1. h-boron nitride (P6<sub>3</sub>/mmc, no. 194), boron–nitrogen complex (BN–NB), at the measured lattice, charge +1, spin 1/2, about Cs symmetry, nucleus: N with 1 N at 1.34 Å and 2 B at 1.38 to 1.55 Å, part of the defect, 1.34 Å from the atom with the most spin: hybrid DFT (HSE06) isotropic ¹⁴N hyperfine coupling a 11.3 MHz, axial ¹⁴N hyperfine coupling b (A∥ = a + 2b) 17.7 MHz, quadrupole coupling eQVzz/h of ¹⁴N -3.73 MHz, field-gradient asymmetry η 0.89, net spin on the atom (in its Voronoi cell) 0.315 electrons, net s spin on the atom (in its PAW sphere) 0.008 electrons
2. zinc-blende SiGe, tantalum on the silicon site (TaSi), an ordered alloy, charge 0, spin 1/2, about D2d symmetry, nucleus: Ta with 4 Ge at 2.53 Å, part of the defect and with the most spin: DD-PBE0 on HSE06 geometries (remark: transition-metal guests' couplings missed their lab check; the orbital term is left out, and may be large; the isotropic part lacks core polarization) axial ¹⁸¹Ta hyperfine coupling b (A∥ = a + 2b) -44.9 MHz
3. breaking of the Si–O bond of Si(OH)<sub>2</sub>–O by H<sub>3</sub>PO<sub>4</sub> accompanied by H<sub>3</sub>O⁺ in aqueous solution, in the Si(OH)<sub>2</sub>O(SiH<sub>2</sub>O)<sub>2</sub> ring representing strained SiO<sub>2</sub>, 1 M pre-complexed etchant, +3 explicit H2O, associative route: r²SCAN-D4/SMD//B3LYP-D4 (remark: this method missed its lab check) Gibbs energy barrier at 25 °C (largest rise from the reactants or any minimum reached first) 64.6 kJ/mol, log10 of the Eyring rate per bond in s⁻¹ (25 °C, 1 mol/L of preassociated etchant) 1.5
4. Ga<sub>2</sub>O<sub>3</sub> in the amorphous phase, Ga atom (bonded to 5 O at 1.89 to 2.00 Å), non-defective cell, melt-quench realization 8: r²SCAN with semicore states (remark: such values missed their lab check; a learned potential made the glass) quadrupole coupling C_Q of ⁷¹Ga -17.5 MHz
5. the aqueous half-reaction [GeF(OH)3(H2O)] + 2 e⁻ ⇌ [GeOF(OH)]²⁻ + 2 H2O: LC-ωPBE-D3(BJ)/SMD//B3LYP-D4 with no outer waters and a literature proton hydration energy (remark: the same calculation in ωB97M-V/SMD missed its lab check; the method's mean absolute error on like measurements is 0.44 V) standard reduction potential vs SHE -1.26 V
6. Ge(110), with one H on each top Ge atom, etch step (*Ge)(*GeH)GeBr2 + Br(g) → (*GeH)GeBr3 + *Ge• (Br• breaking the Ge-Ge back bond; once the site has reacted with 1 HBr), 1.36 nm² cell: r²SCAN+rVV10 length of the new Ge-Br bond in the product 2.32 Å
7. transition state of the gas-phase oxidative addition NbCp(CO)3 + H2O → NbHCp(OH)(CO)3, on the S = 0 spin surface: ωB97X-D3(BJ) O-H distance (breaking bond) 1.46 Å, O-H Mayer bond order (breaking bond) 0.27, Nb-O distance (forming bond) 2.21 Å, Nb-O Mayer bond order (forming bond) 0.64, Nb-H distance (forming bond) 1.83 Å, Nb-H Mayer bond order (forming bond) 0.53
8. ruthenium (P6<sub>3</sub>/mmc, no. 194), random substitution of ruthenium by copper, defect-to-lattice-site ratio 6.2:100: r²SCAN on PBEsol geometries density of states at the Fermi level 0.80 states/(eV atom)
9. HI on F/Mo(110) at an F precoverage of 10.7 atoms/nm², simulation cell of 1.12 nm² in the surface plane: optB88-vdW//rev-vdW-DF2 (remark: the same calculation in rev-vdW-DF2 missed its lab check on clean surfaces; an adsorbed state may be short-lived; the layer has a lower arrangement that the search missed) adsorption energy (negative if bound) -0.62 eV, change in adsorption energy from the clean surface (positive if weaker) 0.26 eV
10. amorphous Si2N2O with 1.7 NH2, 3.4 OH and 3.4 NH per nm², C atom (bonded to 2 H and 2 C; one of 2 alike) of intact adsorbed butanal, coverage 0.85 per nm²: r²SCAN+rVV10 (remark: one small patch, and a learned potential made the glass; the surface is metastable, as it has a lower form) shortest bond length C-H 1.09 Å, longest bond length C-H 1.10 Å, bond length C-C 1.52 Å, height above the adsorbate-free surface's top heavy atom 1.8 Å
11. amino-functionalized (001) facet of monoclinic-phase HfO<sub>2</sub>, carrying 3.8 NH<sub>2</sub> bridges and 3.8 OH bridges per nm², surface O atom (bonded to Hf, and to C of the adsorbate; accepting an H bond from O; 0.6 Å above the adsorbate-free surface's top heavy atom) beside reacted hexafluorobutadiene (split into C4F5 (on O) and F (on Hf)), 0.95 nm⁻² coverage: HSE06 ΔSCF on r²SCAN+rVV10 geometries (remark: its lab check passed, but had no case like this; the surface is metastable, as it has a lower form; other products may be lower) core-level O 1s binding energy (from the vacuum level of the adsorbate-free surface, calibrated to one measured line) 535.63 eV, core-level O 1s binding-energy shift (relative to the substrate's own line) 0.93 eV
12. ZrSiO<sub>4</sub> glass, one H2 molecule, at rest in the deepest energy well of a single cell, centered 2.79 Å from the closest atom of the undisturbed matrix, with a closest contact of 2.47 Å between H and O: r²SCAN+rVV10 (remark: a learned potential made the glass) harmonic wavenumber of the guest with the glass held still (highest mode) 4350 cm-1, harmonic wavenumber of the guest with the glass held still (2nd highest mode) 360 cm-1, harmonic wavenumber of the guest with the glass held still (3rd highest mode) 290 cm-1, harmonic wavenumber of the guest with the glass held still (4th highest mode) 240 cm-1, harmonic wavenumber of the guest with the glass held still (5th highest mode) 180 cm-1, harmonic wavenumber of the guest with the glass held still (6th highest mode) 150 cm-1
13. amorphous GeSe, reaction Ge-Ge + CH3OH → Ge-OCH3 + H-Ge of one molecule with one Ge-Ge bond, at one 2.72 Å bond picked as typical, with the attacked Ge bonded to 2 Se and 1 Ge, and the leaving Ge to 2 Se and 2 Ge at angles of 114°, 115° and 127° to the bond: rev-vdW-DF2 on r²SCAN+rVV10 geometries (remark: not checked against measurements; a learned potential made the glass; includes a lasting rearrangement of the glass) energy of the molecule beside the bond before it reacts (relative to the free gas and the empty glass) 0.63 eV
14. rhombohedral barium titanate, manganese on the barium site (MnBa): hybrid DFT (HSE06) distance from the Mn atom to its nearest neighbour, O (charge +5) 1.56 Å, displacement of the Mn atom from the lattice site (charge +5) 1.24 Å, distance from the Mn atom to its nearest neighbour, O (charge +1) 1.89 Å, displacement of the Mn atom from the lattice site (charge +1) 1.36 Å, distance from the Mn atom to its nearest neighbour, O (charge 0) 2.14 Å, displacement of the Mn atom from the lattice site (charge 0) 0.89 Å
15. gallium nitride, boron–fluorine complex (BGa–FN), charge +1, spin 1/2, about C1 symmetry, nucleus: Ga with 3 N at 1.95 to 1.96 Å, with the most spin: r²SCAN on HSE06 geometries (remark: this charge is never the stable one; the isotropic part lacks core polarization; in a test radical the isotropic part was over 25% off the all-electron value) isotropic ⁶⁹Ga hyperfine coupling a 2304 MHz, axial ⁶⁹Ga hyperfine coupling b (A∥ = a + 2b) 83.6 MHz
16. amorphous gallium zinc oxide with an atomic Ga:Zn ratio of 5:1, O atom (bonded to 3 Ga; 3.05 Å from the defect) at an O vacancy (charge 0; the missing O was bonded to 3 Ga; nearest metals Ga at 1.6 Å, Ga at 1.7 Å, Ga at 2.3 Å, Ga at 3.2 Å and Ga at 3.3 Å): DFT (r2SCAN) (remark: not checked against measurements; a learned potential made the glass; includes a lasting rearrangement of the glass; with the core hole its sign may differ) initial-state O 1s binding-energy shift (relative to its element's mean in the defect-free film) -0.21 eV, initial-state O 1s binding-energy shift (relative to the same atom without the defect) -0.28 eV